First-principles data

ordered Mg0.4Zn0.6S0.2Se0.8 (space group R3m, rhombohedral), (10-10)-plane biaxial strain: +1.6%, cell clamped out of plane | PET-OMat-S (machine-learned potential) | elastic strain energy 4.659 meV per atom | average in-plane stress (tensile positive) 1.857 GPa
Ca2SSe (space group R-3m), -0.75% biaxial strain in the (0001) plane | PET-OMAD-S (machine-learned potential) | elastic strain energy 0.847 meV per atom | average in-plane stress (tensile positive) -0.768 GPa
MgTe (magnesium telluride) (space group R-3m, rhombohedral), uniaxial strain ε = -3% along [11-20] | r2SCAN+D4 | elastic strain energy 3.654 meV per atom | axial stress under uniaxial loading (tensile positive) -1.191 GPa
Mg2In3GaO8 (space group R-3m), -2.4% biaxial strain in the (11-20) plane | DFT-PBEsol | elastic strain energy 11.25 meV per atom | average in-plane stress (tensile positive) -6.156 GPa
HfSiO4 (space group I41/amd), -1.5% biaxial strain in the (001) plane | PET-OMat-S+D3(BJ) (machine-learned potential) | elastic strain energy 6.472 meV per atom | average in-plane stress (tensile positive) -6.576 GPa
CdSiBi2 (space group I-42d), +2% uniaxial strain along [100], other dimensions held | DFT (LDA) | elastic strain energy 2.530 meV per atom | axial stress under uniaxial loading (tensile positive) 1.263 GPa
Bi2GeO5 (space group Cmc2_1, orthorhombic), (001)-plane biaxial strain: +3%, cell clamped out of plane | PET-MAD-S 1.6 (machine-learned potential) | elastic strain energy 12.99 meV per atom | average in-plane stress (tensile positive) 4.333 GPa
VMo3N4 (space group P-6m2, hexagonal), +2.4% [0001]/[1-100] shear strain | PET-OMat-S (machine-learned potential) | elastic strain energy 4.080 meV per atom | τ 5.550 GPa
ordered Hf0.5Ti1.5SiC3 (space group P3m1, trigonal), (0001)-plane biaxial strain: +1.5%, cell clamped out of plane | DFT-PBEsol | elastic strain energy 7.066 meV per atom | average in-plane stress (tensile positive) 5.886 GPa
KAg2SbSe4 (space group I-42m), +1% biaxial strain in the (100) plane, other dimensions held | MACE-MPA-0 (machine-learned potential) | elastic strain energy 0.880 meV per atom | average in-plane stress (tensile positive) 0.470 GPa
lithium niobate-type magnesium titanate, +2% [11-20] uniaxial strain, lateral dimensions fixed | rigid-ion Morse (force field) | elastic strain energy 4.246 meV per atom | axial stress under uniaxial loading (tensile positive) 6.481 GPa
InAl3N4 (space group R3m), +1.2% biaxial strain in the (0001) plane | DFT-r2SCAN | elastic strain energy 4.131 meV per atom | average in-plane stress (tensile positive) 4.856 GPa
Cu2AlBSe4 (space group I-4, tetragonal), uniaxial strain ε = -1.5% along [001] | DFT-PBEsol | elastic strain energy 0.904 meV per atom | axial stress under uniaxial loading (tensile positive) -1.006 GPa
tetragonal scheelite bismuth vanadate (space group I4_1/a, tetragonal), biaxially strained by +1% in the (001) plane | MACE-MPA-0 (machine-learned potential) | elastic strain energy 1.641 meV per atom | average in-plane stress (tensile positive) 1.963 GPa
GaBNAs (space group P-6m2, hexagonal), biaxially strained by -2% in the (0001) plane | r2SCAN+D3(BJ) | elastic strain energy 23.80 meV per atom | average in-plane stress (tensile positive) -12.26 GPa
Mg7S2Se3Te2 (space group R3m, rhombohedral), (0001)-plane biaxial strain: +2%, cell clamped out of plane | DFT-r2SCAN | elastic strain energy 7.173 meV per atom | average in-plane stress (tensile positive) 2.029 GPa
Zn4AsPN6 (space group Cm, monoclinic), (010)-plane biaxial strain: +2%, cell clamped out of plane | DFT-r2SCAN | elastic strain energy 11.37 meV per atom | average in-plane stress (tensile positive) 7.960 GPa
ordered In0.25Al0.75P0.75Sb0.25 (space group Pmm2, orthorhombic), biaxially strained by -3% in the (001) plane | DFT (LDA) | elastic strain energy 14.76 meV per atom | average in-plane stress (tensile positive) -3.534 GPa
LuSc3S4F4 (space group I4mm, tetragonal), biaxially strained by +1.5% in the (110) plane | DFT-PBEsol | elastic strain energy 3.780 meV per atom | average in-plane stress (tensile positive) 2.824 GPa
ScTiZr6Cu4 (space group I4mm, tetragonal), (001)-plane biaxial strain: +2.4%, cell clamped out of plane | SevenNet-l3i5 (machine-learned potential) | elastic strain energy 13.39 meV per atom | average in-plane stress (tensile positive) 4.521 GPa
ordered InP0.4As0.4Sb0.2 (space group Cm, monoclinic), uniaxial strain ε = +0.8% along [100] | optPBE-vdW | elastic strain energy 0.452 meV per atom | axial stress under uniaxial loading (tensile positive) 0.604 GPa
Ga2AlBP4 (space group Amm2, orthorhombic), -4.5% [010] uniaxial strain, lateral dimensions fixed | DFT-r2SCAN | elastic strain energy 25.73 meV per atom | axial stress under uniaxial loading (tensile positive) -10.49 GPa
SnS2 (tin disulfide) (space group R-3m, rhombohedral), biaxially strained by +1.6% in the (0001) plane | r2SCAN+D3(BJ) | elastic strain energy 5.749 meV per atom | average in-plane stress (tensile positive) 2.436 GPa
In2GaP3 (space group I-4m2, tetragonal), biaxially strained by -1.5% in the (001) plane | DFT (LDA) | elastic strain energy 3.795 meV per atom | average in-plane stress (tensile positive) -1.686 GPa
wurtzite MgSe (space group P63mc), +2.4% biaxial strain in the (10-10) plane, other dimensions held | PET-MAD-S 1.6 (machine-learned potential) | elastic strain energy 9.743 meV per atom | average in-plane stress (tensile positive) 2.359 GPa
ordered NaIn0.5Ga0.5H2 (space group Amm2, orthorhombic), uniaxial strain ε = +0.8% along [001] | PBEsol+D3 | elastic strain energy 0.114 meV per atom | axial stress under uniaxial loading (tensile positive) 0.286 GPa
ScZnAlO4 (space group R3m, rhombohedral), uniaxial strain ε = -2.4% along [0001] | DFT-r2SCAN | elastic strain energy 4.635 meV per atom | axial stress under uniaxial loading (tensile positive) -5.582 GPa
ordered Mg0.2Cd0.8O (space group I4/m, tetragonal), (100)-plane biaxial strain: +2%, cell clamped out of plane | DFT-PBEsol (remark: doubtful: two programs disagree under PBEsol) | elastic strain energy 9.321 meV per atom
Rb2SCl6 (space group Fm-3m, cubic), uniaxial strain ε = +1% along [111] | r2SCAN+D4 | elastic strain energy 0.241 meV per atom | axial stress under uniaxial loading (tensile positive) 0.286 GPa
Al3AsSb2 (space group I-4m2), -3.6% biaxial strain in the (001) plane | DFT-r2SCAN | elastic strain energy 23.01 meV per atom | average in-plane stress (tensile positive) -3.922 GPa
zincblende aluminum phosphide, (110)-plane biaxial strain: +1%, cell clamped out of plane | OFR2 | elastic strain energy 2.431 meV per atom | average in-plane stress (tensile positive) 2.060 GPa
AgLi2PS4 (space group I-42m, tetragonal), +6.75% [100]/[001] shear strain | DFT-PBEsol | elastic strain energy 4.139 meV per atom | τ 1.031 GPa